Ta5Ir4Pd (space group P4/mmm) by DFT-PBEsol -> formation energy -0.55 eV per atom